| formula | symmetry | functional | shear modulus of elasticity [GPa] | Young's modulus [GPa] |
|---|---|---|---|---|
| NaNbN2 | #122 | r²SCAN | 35 | 90 |
| HfV15O40 | #79 | r2SCAN+U | 32 | 72 |
| Ca2LaNi5 | #164 | r2SCAN+rVV10 | 26 | 66 |
| NiPt17S36 | P2/m | r2SCAN+rVV10 | 35 | 84 |
| ScH2Br | #187 | r²SCAN | 18 | 45 |
| CoCrO3 | #148 | r2SCAN+U | 137 | 344 |
| Ta3Pt2B4 | Immm | r²SCAN | 161 | 410 |
| Mg3TaPt12 | #123 | r²SCAN | 95 | 250 |
| Ca2P2O7 | #15 | r2SCAN+rVV10 | 46 | 117 |
| Rh4Pd2Pt | #160 | r²SCAN | 99 | 262 |
| RbYO2 | #166 | r2SCAN+rVV10 | 54 | 135 |
| Ni2Pt9CuZn3Al | #123 | r²SCAN | 74 | 198 |
| BaHgSe2 | #36 | r²SCAN | 14 | 35 |
| KBa2NbO4(O2) | #62 | r²SCAN | 22 | 60 |
| LaGaTeO6 | #163 | r²SCAN | 60 | 158 |
| RbTa2S4 | #59 | r²SCAN | 29 | 73 |